Simulation summary

Within HSE06-D3(BJ)//r²SCAN+rVV10, the reaction N-H* + MoCl5 → N-MoCl4* + HCl on amorphous Si2N2O with 1.7 NH2, 3.4 OH and 3.4 NH per nm² (1.18 nm² cell) (remark: r2SCAN+rVV10 missed its lab check on barriers; its edge-sharing tetrahedra may be unusually reactive; one patch of a glass that a learned potential made; the slab has a lower form) is found to have a transition-state energy (relative to the separated reactants) of -0.67 eV.

Within rev-vdW-DF2, the reaction Rh(acac)3* → Rh(CH3C(O)CHC(CH2)O)(acac)2* + H* on Rh(111) precovered with 3.8 NH per nm² (1.57 nm² cell, acac: acetylacetonate) (remark: this method missed its lab check on clean surfaces' barriers) is found to have an activation barrier from the adsorbed reactant of 0.50 eV and an energy of the transition state less that on the clean surface, both relative to the gas of 1.12 eV.

Within r2SCAN, cerium-doped o-HfO$_2$ (Pbcn), dopant content 6.25% of cation sites (epitaxial constraint: polar phase (111), biaxial strain +2%, orientation of lowest energy for this phase, 1 SQS, Hf$_{30}$Ce$_2$O$_{64}$) (remark: not checked against measurements) is found to have an energy relative to the polar Pca21 film of 16.8 meV per formula unit.

Within rev-vdW-DF2, the reaction Ta(HN(CH3)2)(N(CH3)2)2(NH2)* → Ta(N(CH3)2)2(NH2)* + HN(CH3)2* on N-terminated ε-TaN(10-11) (remark: this method puts whole depositions too far uphill) is found to have a reaction energy (each species adsorbed separately) of -1.05 eV.

Ti(N(CH3)2)3Cp adsorbed on N/Ti-terminated TiN(100) was studied in optB88-vdW//rev-vdW-DF2 (remark: the same calculation in rev-vdW-DF2 missed its lab check on binding energies), where its harmonic free energy of adsorption at 10 Pa (200 °C) equals 0.38 eV, its harmonic free energy of adsorption at 10 Pa (300 °C) equals 0.69 eV and its harmonic free energy of adsorption at 10 Pa (400 °C) equals 1.00 eV.

polar orthorhombic Hf$_{0.5}$Zr$_{0.5}$O$_2$ (Pca2₁) with N on 3.12% of anion sites, charge-compensated by vacancies on 1.56% of O sites (zero stress, one Hf$_{16}$Zr$_{16}$O$_{61}$N$_2$ special quasirandom structure (SQS)) was studied in r²SCAN+rVV10 (remark: not checked against measurements), where its mean optical permittivity equals 4.97.

Within r²SCAN with half a core hole, an O atom (neighbours In at 2.05 Å (which has 5 O), In at 2.11 Å (5 O), In at 2.14 Å (4 O); 3.02 Å from the defect) at an O vacancy (charge 0; the missing O was bonded to 1 In and 2 Ga; nearest metals In at 1.6 Å, Ga at 1.7 Å, Ga at 2.9 Å, In at 3.1 Å and Zn at 3.4 Å) in In-Ga-Zn oxide (amorphous, 1:2:1 metal atomic ratio) (broadened by 1 eV, energy scale aligned to the experimental peak of ZnO) (remark: not checked against measurements; a learned potential made the glass; includes a lasting rearrangement of the glass) is found to have a peak cross-section of the O K-edge absorption (1st of 2 peaks) of 1.07 Mb and a peak cross-section of the O K-edge absorption (2nd of 2 peaks) of 0.85 Mb.

Within HSE06 at r²SCAN's lattice, substitutional nitrogen on the oxygen site (NO) in cubic Y$_2$O$_3$ in Ia$\bar{3}$, #206 (charge -1, C1 symmetry, local vibrational mode: the only one) (remark: its lab check passed, but had no case like this) is found to have a harmonic wavenumber of 657 cm-1.

Within RPBE on rescaled r²SCAN geometries, interstitial sulfur (S$_\text{i}$) diffusion in RuAl in Pm$\bar{3}$m, #221 (remark: not checked against measurements) is found to have a migration barrier for diffusion in three dimensions (without zero-point energy) of 1.12 eV and a migration barrier for diffusion in three dimensions (with zero-point energy from r2SCAN) of 1.09 eV.

Within B2GP-PLYP-D3(BJ)//ωB97X-D3(BJ), the gas-phase ion-pair formation e⁻ + GaH(OMe)2 → Ga(OMe)2⁺ + H⁻ + e⁻ (remark: not checked against measurements) is found to have a thermochemical threshold energy at 0 K of 10.13 eV.

Within ωB97M-V//ωB97X-D3(BJ), gaseous As(SiH3)2 (name: bis(silyl)arsenic) is found to have a As 4p share of the orbital emptied by vertical ionization of 88 %, a H 1s share of the orbital emptied by vertical ionization of 10 % and a root-mean-square radius of the orbital emptied by vertical ionization of 1.7 Å.

Within HISS, an interstitial O$_2$ molecule in a-InGaZnO of composition In:Ga:Zn = 1:3:2 (void-adjacent site where it sits as triplet O$_2$ in charge state 0, neither O bonded to a metal) (remark: a learned potential made the glass; not checked against measurements, and a related check on crystals missed; one site in one model) is found to have an effective correlation energy U of -0.18 eV.

Within r2SCAN, cobalt incorporated on the aluminum sublattice at the Σ5 (310) symmetric tilt grain boundary about [001] in CsCl-type NiAl (1.29 solutes per nm² of boundary) (remark: not checked against measurements) is found to have a segregation energy from the same sort of site in bulk NiAl (negative if bound) (most stable site) of -0.36 eV.

Within scalar-relativistic Hartree-Fock, a pair of neutral Pd and La atoms in vacuum (lowest-energy state found, with respect to the isolated atoms) (remark: not checked against measurements) is found to have an interaction energy (0.35 Å apart) of 9419.3 eV, an interaction energy (0.4 Å apart) of 6554.3 eV, an interaction energy (0.45 Å apart) of 4729.7 eV, an interaction energy (0.5 Å apart) of 3488.1 eV, an interaction energy (0.6 Å apart) of 1951.1 eV and an interaction energy (0.7 Å apart) of 1133.1 eV.

Within HSE06 + Boltzmann transport with a constant mean free path, Lu5Ge3C in P63/mcm (r2SCAN structure) (remark: not checked against measurements) is found to have a transverse orbital magnetoresistance Δρ/ρ (averaged over three axes, with field times mean free path at 100 T nm) of 3.1 %, a transverse orbital magnetoresistance Δρ/ρ (averaged over three axes, with field times mean free path at 1000 T nm) of 75 %, a longitudinal orbital magnetoresistance Δρ/ρ (averaged over three axes, with field times mean free path at 100 T nm) of 1.6 % and a longitudinal orbital magnetoresistance Δρ/ρ (averaged over three axes, with field times mean free path at 1000 T nm) of 24 %.

Within PBEsol, the band of the O-H stretch of hydrogen-bonded OH bonded to Si (2 modes per cell) at the reacting site after the step O-H* + Si(nPr)(OMe)3 → O-Si(nPr)(OMe)2* + MeOH on amorphous SiO$_2$ with 4.1 OH/nm² (lateral cell size 1.5 nm²) (remark: not checked against measurements; one small patch, and a learned potential made the glass; the product may have lower forms; rough, from few k-points) is found to have an infrared intensity (per cell, summed over both in-plane directions) of 2300 km/mol.

Within ωB97M-V/SMD//B3LYP-D4, the second intermediate in the aqueous cleavage of the Si-N bond of Si(NH2)3-NHSi(NH2)3 (a cluster model of silicon nitride) by HF with H3O⁺ (3 further explicit waters, etchant at 1 mol/L, its parts already together, associative path; at this point: adduct) is found to have a Si-N Wiberg bond order (bond to the leaving group) of 0.78, an intrinsic atomic orbital charge on the central Si of 1.80 e, an intrinsic atomic orbital charge on the leaving N of -1.19 e and a Si-F Wiberg bond order (new bond) of 0.57.

Within ωB97M-V//ωB97X-D3(BJ), gaseous InCl(NH3) (name: amminechloroindium) is found to have a In 5s share of the orbital emptied by vertical ionization of 49 %, a Cl 3p share of the orbital emptied by vertical ionization of 29 %, a In 5p share of the orbital emptied by vertical ionization of 12 %, a N 2p share of the orbital emptied by vertical ionization of 6 % and a root-mean-square radius of the orbital emptied by vertical ionization of 2.1 Å.

Within rev-vdW-DF2, dissociation of adsorbed CH$_3$CH$_2$CHC into CH$_3$CHCHC* and H* on Si-terminated NbSi$_2$(10$\bar{1}$2) (remark: this method missed its lab check) is found to have an activation barrier from the adsorbed reactant of 1.02 eV.

a single Ru adatom on bare MgO(100) (unreacted with the surface) was studied in PBEsol (remark: the same calculation in r2SCAN+rVV10 missed its lab check), where its binding energy against the free atom (positive if bound) equals 1.68 eV.

Within r2SCAN, the Σ29 (423)[11-2] symmetric tilt grain boundary in fcc Ag (remark: this method missed its lab check) is found to have a grain boundary energy of 0.535 J/m² and an excess volume per area of 0.34 Å.

the gas-phase reaction Si(CH3)3(NHSi(CH3)3) + HOSiH2OSiH2OH → Si(CH3)3(OSiH2OSiH2OH) + Si(CH3)3(NH2) (path: proton relay through the neighboring OH; second reactant: a molecular model of a pair of neighbouring silanols; surface modeled: silica) was studied in transition-state theory with Eckart tunneling on r²SCAN-D4//ωB97X-D3(BJ) (remark: not checked against measurements; the direct proton transfer may be lower; part of the path wasn't followed, so the barrier may be higher), where its log10 of the rate constant in cm³ molecule⁻¹ s⁻¹ (100 °C, high-pressure limit) equals -25.8, its log10 of the rate constant in cm³ molecule⁻¹ s⁻¹ (200 °C, high-pressure limit) equals -24.2, its log10 of the rate constant in cm³ molecule⁻¹ s⁻¹ (300 °C, high-pressure limit) equals -23.2 and its log10 of the rate constant in cm³ molecule⁻¹ s⁻¹ (400 °C, high-pressure limit) equals -22.4.

Within LAK on r²SCAN geometries, an H atom (of a hydroxyl; nearest O at 0.990 and 1.65 Å; its O has In at 2.10 Å (which has 5 O), In at 2.10 Å (6 O)) at interstitial H (charge +1; as a hydroxyl; nearest metals Ga at 2.5 Å, In at 2.7 Å, In at 2.7 Å, In at 2.8 Å and Zn at 3.1 Å) in a-InGaZnO$_4$ at a low density of 5.53 g/cm³ (remark: such values missed their lab check, which had only other elements; a learned potential made the glass) is found to have a quadrupole coupling C_Q of ²H of 0.210 MHz and a field-gradient asymmetry η of 0.04.

Within PBEsol, polar orthorhombic (Pca21) Hf$_{0.5}$Zr$_{0.5}$O$_2$ with Nb on 12.5% of the cation sites and N on 6.25% of the anion sites (unstressed, one Hf$_{14}$Zr$_{14}$Nb$_4$O$_{60}$N$_4$ special quasi-random structure, single-domain, long axis labelled 1, positive 3 along the polarization relative to the fluorite parent phase) (remark: not checked against measurements) is found to have an elastic constant C11 of 376 GPa, an elastic constant C22 of 389 GPa, an elastic constant C33 of 386 GPa, an elastic constant C23 of 133 GPa, an elastic constant C13 of 114 GPa and an elastic constant C12 of 144 GPa.